Simulation summary

Task: estimate the r2SCAN meta-GGA result for GaZn₂Mg in #123.
Answer: bulk modulus 68 GPa

Q: What does r2SCAN meta-GGA give for Sr₅B₃O₉Cl in #20?
A: The bulk modulus is 80 GPa.

Task: estimate the r2SCAN meta-GGA result for CuAuNb2S4 in P-3m1.
Answer: bulk modulus 112 GPa

Task: estimate the r2SCAN meta-GGA result for AlMgBaSi₂ in #119.
Answer: bulk modulus 54 GPa

Q: What does r2SCAN+rVV10 give for RhBa₆O in #162?
A: The bulk modulus is 12 GPa.

Task: estimate the r2SCAN meta-GGA result for Ni₆Ca₂GeC in #166.
Answer: bulk modulus 132 GPa

Task: estimate the r2SCAN meta-GGA result for Ca₂GeP₂ in #14.
Answer: bulk modulus 52 GPa

Q: What does r2SCAN meta-GGA give for Sn₆PdY₂ in #65?
A: The bulk modulus is 68 GPa.

Q: What does r2SCAN+rVV10 give for Ag₃CsSe₂ in #12?
A: The bulk modulus is 36 GPa.

Task: estimate the r2SCAN meta-GGA result for AgNi₄Mg₅ in #123.
Answer: bulk modulus 89 GPa

Q: What does r2SCAN meta-GGA give for CdZr in #129?
A: The bulk modulus is 87 GPa.

Task: estimate the r2SCAN+U+rVV10 result for VO(SO₄)·6H₂O in #2.
Answer: bulk modulus 29 GPa